| Crystal | Symmetry | Theory | Remark | Computed band gap [eV] |
|---|---|---|---|---|
| S2 Sr1 Te1 | C2/c | HSE06 | - | 1.5 |
| Bi2 Mg2 Pb1 | P-3m1 | HSE06 | - | 0.7 |
| In1 K3 Pa2 Te6 | C2/m | HSE06 | - | 0.8 |
| Ca3Sn2 | P43212 | HSE06 | - | 0.5 |
| Ga1 Mg2 Ru5 Si2 | P4/mbm | r²SCAN | - | 0.0 |
| Li3 Np3 Pa1 S8 | R-3m | HSE06 | - | 1.5 |
| Mg1 Ni1 O7 P2 | P-1 | HSE06 | - | 5.1 |
| Ga2 Mg1 Ru1 Sr1 | P4/mmm | r²SCAN | - | 0.0 |
| Au1 Br3 Cs6 F2 | C2/m | r2SCAN+rVV10 | - | 3.5 |
| Cs2SbH | Pnma | HSE06 | - | 1.7 |
| Al2 Ba1 Pt2 | P2_1/c | r²SCAN | - | 0.0 |
| SrMo2O4(PO4)2 | P21/c | HSE06 | - | 4.2 |
| Ba2InP2 | Cmc21 | HSE06 | - | 0.0 |
| Cs2 O12 Ru3 U1 | R-3m | HSE06 | - | 0.1 |
| C14H13N3O7 | P-1 | HSE06 | - | 3.0 |
| Eu1 Li1 S3 Tb1 | C2/m | r²SCAN | 4f levels left out | 0.0 |
| S6 U2 V1 | P2_1/c | HSE06 | - | 0.2 |
| PtTe5 | Cmmm | HSE06 | - | 0.0 |
| Cr4 Li3 O8 | R-3m | HSE06 | - | 2.0 |
| C2 Si1 Zr3 | P6_3/mmc | r²SCAN | - | 0.0 |
| Ac1 Br6 Cd1 K1 | P-31c | r2SCAN+rVV10 | - | 4.1 |
| As1 Ba1 F1 Mg1 | P4/nmm | GW (G0W0 from r2SCAN) | - | 2.9 |
| Yb2HfH8 | Imm2 | r²SCAN | - | 0.1 |
| Co1 K1 Se3 Ta1 | P2_1/m | HSE06 | - | 0.8 |